Calculated properties

HSE06 ΔSCF on r²SCAN geometries predicts that a Zn atom (neighbours O at 1.85, 1.85 and 2.06 Å; nearest metal Zn at 3.15 Å; 3.97 Å from the defect) at interstitial H (charge +1; as a hydroxyl; nearest metals Zn at 2.7 Å, Zn at 2.7 Å, Zn at 2.7 Å, Zn at 3.5 Å and In at 3.8 Å) in amorphous InGaZnO4 of low density (5.24 g/cm³) (remark: not checked against measurements; a learned potential made the glass; without the cell's charged background, about 0.2 eV higher per unit of positive charge) has a XPS chemical shift ΔE_b of the Zn 2p level relative to its mean in the defect-free film of 0.40 eV.